First-principles data

With r²SCAN+rVV10, we obtain for the (001) surface of La5Te5S2 [C2/m] a surface energy of 0.65 J/m2.
Calculations on the (110) surface of tetragonal La2CoO4 [I4/mmm] with r2SCAN meta-GGA yield a surface energy of 0.94 J/m2.
Calculations on the (10-17) surface of rhombohedral Y2SiTe [R-3m] with r2SCAN meta-GGA yield a surface energy of 0.83 J/m2.
Calculations on the (221) surface of tetragonal KCa2LaF8 [P4/mmm] with r2SCAN meta-GGA yield a surface energy of 0.52 J/m2.